DFT results

| Compound | Symmetry | Theory | Result |
|---|---|---|---|
| La3P2Se | Immm | r²SCAN+rVV10 | band center ε_4p − E_F of occupied Se states -4.05 eV |
| Al3MnS8Zn2 | R-3m | r²SCAN | band center ε_3p − E_F of occupied S states -3.67 eV |
| Ba4LaSe5 | I4/mmm | r²SCAN+rVV10 | band center ε_4p − E_F of occupied Se states -3.56 eV |
| Y6SnSe3S2 | C2/m | r²SCAN | band center ε_4p − E_F of occupied Se states -4.89 eV; occupation n_3p per S atom 4.6; band center ε_3p − E_F of occupied S states -5.56 eV |
| La2Cu3AgAs4 | P-4m2 | r²SCAN | band center ε_4d − E_F of occupied Ag states -5.78 eV; occupation n_4s per As atom 1.6; band center ε_4s − E_F of occupied As states -11.69 eV; occupation n_4p per As atom 3.9; band center ε_4p − E_F of occupied As states -3.93 eV |
| Y4As2TeSe | P2/m | r²SCAN+rVV10 | band center ε_5s − E_F of occupied Te states -12.74 eV; occupation n_5p per Te atom 4.5; band center ε_5p − E_F of occupied Te states -4.34 eV; occupation n_4p per Se atom 4.7; band center ε_4p − E_F of occupied Se states -4.64 eV |
| BaLa4Se6 | Cmcm | r²SCAN+rVV10 | band center ε_4p − E_F of occupied Se states -3.69 eV |
| Ba3Bi3In | Pnma | r²SCAN+rVV10 | band center ε_6s − E_F of occupied Bi states -10.23 eV; occupation n_6p per Bi atom 4.4; band center ε_6p − E_F of occupied Bi states -1.55 eV |
| La2SnAs | Cmcm | r²SCAN+rVV10 | band center ε_5p − E_F of occupied Sn states -2.07 eV; occupation n_4s per As atom 1.5; band center ε_4s − E_F of occupied As states -10.14 eV; occupation n_4p per As atom 3.8; band center ε_4p − E_F of occupied As states -2.18 eV |
| La4ScTe5 | R-3m | r²SCAN+rVV10 | band center ε_5s − E_F of occupied Te states -12.34 eV; occupation n_5p per Te atom 4.4; band center ε_5p − E_F of occupied Te states -4.09 eV |
| CPbTi2 MAX phase | - | r²SCAN | band center ε_2p − E_F of occupied C states -3.80 eV |
| As3GeTe3Y8 | R-3m | r²SCAN+rVV10 | band center ε_4s − E_F of occupied As states -11.32 eV; occupation n_4p per As atom 3.9; band center ε_4p − E_F of occupied As states -3.24 eV; occupation n_5s per Te atom 1.6; band center ε_5s − E_F of occupied Te states -12.48 eV; occupation n_5p per Te atom 4.5 |
| BiC2Hf4P | P-6m2 | r²SCAN | band center ε_6p − E_F of occupied Bi states -3.82 eV; occupation n_3p per P atom 3.8; band center ε_3p − E_F of occupied P states -3.21 eV |
| GaPSbSr2 | P21/m | r²SCAN+rVV10 | band center ε_5p − E_F of occupied Sb states -2.78 eV; occupation n_3p per P atom 4.5; band center ε_3p − E_F of occupied P states -2.52 eV |
| CsSe2U | R-3m | r²SCAN+rVV10 | band center ε_4p − E_F of occupied Se states -3.53 eV |
| Bi2CrS4 | C2/m | r²SCAN | band center ε_3p − E_F of occupied S states -4.05 eV |